Computed values

PBE+D3(BJ) run on ordered In0.75Ga0.25Te (#6), freestanding sheet, 1L finished: cleavage energy = 0.32 J/m²
DFT (LDA) run on Ga2TeSe (P63mc), sheet, 3 layers finished: cleavage energy = 0.16 J/m²
PBE+D3(BJ) run on Sb4SSeTe4 (C2/m), sheet, 2 layers finished: cleavage energy = 0.45 J/m²
PBE+D3(BJ) run on 2H β-GaSe, freestanding sheet, 2L finished: cleavage energy = 0.30 J/m²
PET-OMat-S+D3(BJ) (machine-learned potential) run on NdOI (#129), freestanding sheet, 1L finished: cleavage energy = 0.32 J/m²
PBE+D3(BJ) run on Sn4S4Te3Se (#156), freestanding sheet, 1L finished: cleavage energy = 0.39 J/m²
PBE+D3(BJ) run on ordered GaSe0.5S0.5 (#186), freestanding sheet, 3L finished: cleavage energy = 0.30 J/m²
PBE+D3(BJ) run on 3R-TaS2 (R3m), sheet, 2 layers finished: cleavage energy = 0.57 J/m²
r2SCAN+rVV10 run on BN (#187), freestanding sheet, 1L finished: cleavage energy = 0.36 J/m²
rev-vdW-DF2 run on C (R-3m), sheet, 2 layers finished: cleavage energy = 0.39 J/m²
PBE+D3(BJ) run on ordered Sb2Se0.5Te2.5 (#8), freestanding sheet, 2L finished: cleavage energy = 0.47 J/m²
PBE+D3(BJ) run on Y2GeI2 (#166), freestanding sheet, 2L finished: cleavage energy = 0.26 J/m²
PBE+D3(BJ) run on 3R-WS2, freestanding sheet, 1L finished: cleavage energy = 0.55 J/m²
PBE+D3(BJ) run on In8Se5S3 (Cm), sheet, 2 layers finished: cleavage energy = 0.31 J/m²
PBE+D3(BJ) run on SbScSe2Te (R3m), sheet, 2 layers finished: cleavage energy = 0.56 J/m²
SevenNet-l3i5+D3(BJ) (machine-learned potential) run on Sb2OTe2 (C2/m), sheet, 2 layers finished: cleavage energy = 0.49 J/m²
SevenNet-l3i5+D3(BJ) (machine-learned potential) run on Mo3Se2S4 (#1), freestanding sheet, 2L finished: cleavage energy = 0.54 J/m²
rev-vdW-DF2 run on CrSbS3 (#156), freestanding sheet, 1L finished: cleavage energy = 0.33 J/m²
PBE+D3(BJ) run on InTaS2Se2 (#6), freestanding sheet, 2L finished: cleavage energy = 0.40 J/m²
PBE+D3(BJ) run on 3R-MoSe2 (R3m), sheet, 2 layers finished: cleavage energy = 0.56 J/m²
DFT (LDA) run on ZrNBr (#59), freestanding sheet, 1L finished: cleavage energy = 0.15 J/m²
r2SCAN+D3(BJ) run on ordered InTe0.5Se0.5 (#160), freestanding sheet, 1L finished: cleavage energy = 0.25 J/m²
PBEsol+D3(BJ) run on 2H-SnS2, freestanding sheet, 2L finished: cleavage energy = 0.53 J/m²
PET-MAD-S 1.6 (machine-learned potential) run on Nb2W3S5Se5 (#8), freestanding sheet, 2L (remark: doubtful: it includes the strain energy of another functional's geometry) finished: cleavage energy = 0.02 J/m²